First-principles data

Crystal, Symmetry, Case, Functional, Result
(0 1 0)-oriented anticotunnite Na₂S surface, -, 6.5 Å thick film, DFT (PBE), average nearest-neighbor distance 2.669 Å; slab thickness between the outermost nuclei 5.385 Å; separation of the closest pair of atoms 2.628 Å
ScCd3, P63/mmc, "(0001) surface, 9.8 Å film", DFT (PBE), average nearest-neighbor distance 3.053 Å; slab thickness between the outermost nuclei 7.600 Å; separation of the closest pair of atoms 3.028 Å
PtTiS₃Te, -, atomically thin sheet, DFT (PBEsol), average nearest-neighbor distance 2.392 Å; vertical distance between the top and bottom atoms 3.252 Å; cell length a 3.470 Å; unit-cell parameter b 5.900 Å; mean S–neighbor distance (3 nearest neighbors) 2.395 Å
Mg2SnSiN4, I-4, "(100) surface, 9.4 Å film", DFT (PBEsol), average nearest-neighbor distance 1.865 Å; slab thickness between the outermost nuclei 8.612 Å; separation of the closest pair of atoms 1.725 Å